First-principles data

reaction Ru(acac)2(CO)2(g) + 18 H2O(g) → Ru(s) + 12 CO2(g) + 25 H2(g), acac: acetylacetonate | optB88-vdW//rev-vdW-DF2 (remark: this method missed its lab check, putting depositions too far uphill) | ΔEel for the reaction: 8.68 eV | ΔG at 200 °C with each gas at 1 bar: -5.39 eV | ΔG at 300 °C with each gas at 1 bar: -7.36 eV | ΔG at 400 °C with each gas at 1 bar: -9.41 eV
the reaction MoO2I2(g) + 3 CH3CH(CH3)OH(g) → Mo(s) + 3 CH3C(CH3)O(g) + 2 H2O(g) + 2 HI(g) | r²SCAN+rVV10//rev-vdW-DF2 (remark: this method missed its lab check, putting depositions too far uphill) | ΔEel for the reaction: 2.98 eV | ΔG at 200 °C with each gas at 1 bar: 0.31 eV | ΔG at 300 °C with each gas at 1 bar: -0.15 eV | ΔG at 400 °C with each gas at 1 bar: -0.62 eV
reaction Ir(CH2CHCH2)3(g) + 3/2 H2(g) → Ir(s) + 9/2 C2H4(g) | optB88-vdW//rev-vdW-DF2 (remark: this method missed its lab check, putting depositions too far uphill) | ΔEel for the reaction: -0.27 eV | ΔG at 200 °C with each gas at 1 bar: -2.05 eV | ΔG at 300 °C with each gas at 1 bar: -2.43 eV | ΔG at 400 °C with each gas at 1 bar: -2.80 eV
reaction Pt(CH3)2(cod)(g) + SiCl4(g) → PtSi(s) + 2 CH2CHCCH(g) + 2 CH3(g) + 4 HCl(g), cod: 1,5-cyclooctadiene | r²SCAN+rVV10//rev-vdW-DF2 (remark: this method missed its lab check, putting depositions too far uphill) | ΔEel for the reaction: 10.69 eV | ΔG at 200 °C with each gas at 1 bar: 4.98 eV | ΔG at 300 °C with each gas at 1 bar: 3.96 eV | ΔG at 400 °C with each gas at 1 bar: 2.94 eV
reaction 2 MoOCl4(g) + 7 SiH2I2(g) → MoSi2(s) + MoO2Cl2(g) + 3/2 SiCl4(g) + 7/2 SiI4(g) + 7 H2(g) | optB88-vdW//rev-vdW-DF2 (remark: this method missed its lab check, putting depositions too far uphill) | ΔEel for the reaction: -4.82 eV | ΔG at 200 °C with each gas at 1 bar: -6.33 eV | ΔG at 300 °C with each gas at 1 bar: -6.60 eV | ΔG at 400 °C with each gas at 1 bar: -6.88 eV
the reaction Rh(CH2CHCHCH2)Cp(g) + 1/4 CH3CH2OH(g) → Rh(s) + CpH(g) + CH2CHCHCH2(g) + 1/4 CH2CO(g) | optB88-vdW//rev-vdW-DF2 (remark: this method missed its lab check, putting depositions too far uphill) | ΔEel for the reaction: 0.31 eV | ΔG at 200 °C with each gas at 1 bar: -0.65 eV | ΔG at 300 °C with each gas at 1 bar: -0.84 eV | ΔG at 400 °C with each gas at 1 bar: -1.02 eV
reaction Co(CO)3(NO)(g) + 2 SiH4(g) → CoSi2(s) + 3 CO(g) + 3/2 H2(g) + NH3(g) + H2O(g) | RPBE//rev-vdW-DF2 (remark: this method missed its lab check, putting depositions too far uphill) | ΔEel for the reaction: -1.83 eV | ΔG at 200 °C with each gas at 1 bar: -3.72 eV | ΔG at 300 °C with each gas at 1 bar: -4.14 eV | ΔG at 400 °C with each gas at 1 bar: -4.57 eV
reaction NiCp(NO)(g) + 2 SiH3N(CH3)2(g) → NiSi2(s) + 2 CH3NCH2(g) + 2 C2H2(g) + CO(g) + 9/2 H2(g) + 1/2 N2(g) | r²SCAN+rVV10//rev-vdW-DF2 (remark: this method missed its lab check, putting depositions too far uphill) | ΔEel for the reaction: 5.33 eV | ΔG at 200 °C with each gas at 1 bar: -0.02 eV | ΔG at 300 °C with each gas at 1 bar: -0.97 eV | ΔG at 400 °C with each gas at 1 bar: -1.93 eV
reaction Ti(N(CH3)2)4(g) + 2 SiH4(g) → TiSi2(s) + 4 CH3NCH2(g) + 6 H2(g) | RPBE//rev-vdW-DF2 (remark: this method missed its lab check, putting depositions too far uphill) | ΔEel for the reaction: 3.98 eV | ΔG at 200 °C with each gas at 1 bar: -1.11 eV | ΔG at 300 °C with each gas at 1 bar: -2.00 eV | ΔG at 400 °C with each gas at 1 bar: -2.91 eV
reaction 3 RhCp(CO)2(g) + 8 SiH3Cl(g) → Rh3Si4(s) + 3 CpH(g) + 4 SiCl2(g) + 6 CO(g) + 21/2 H2(g) | rev-vdW-DF2 (remark: this method missed its lab check, putting depositions too far uphill) | ΔEel for the reaction: 3.65 eV | ΔG at 200 °C with each gas at 1 bar: -4.49 eV | ΔG at 300 °C with each gas at 1 bar: -6.03 eV | ΔG at 400 °C with each gas at 1 bar: -7.57 eV
reaction 14/3 WSi2(s) + W((CH3)3CN)2(N(CH3)2)2(g) → Si3N4(s) + 19/3 SiC(s) + 17/3 WC(s) + 15 H2(g) | optB88-vdW//rev-vdW-DF2 (remark: this method missed its lab check, putting depositions too far uphill) | ΔEel for the reaction: -6.27 eV | ΔG at 200 °C with each gas at 1 bar: -16.49 eV | ΔG at 300 °C with each gas at 1 bar: -17.93 eV | ΔG at 400 °C with each gas at 1 bar: -19.39 eV
the reaction TiCl4(g) + 3 SiH3N(CH3)2(g) → TiSi(s) + 3 HN(CH3)2(g) + 2 SiCl2(g) + 3 H2(g) | RPBE//rev-vdW-DF2 (remark: this method missed its lab check, putting depositions too far uphill) | ΔEel for the reaction: 3.20 eV | ΔG at 200 °C with each gas at 1 bar: 0.79 eV | ΔG at 300 °C with each gas at 1 bar: 0.29 eV | ΔG at 400 °C with each gas at 1 bar: -0.21 eV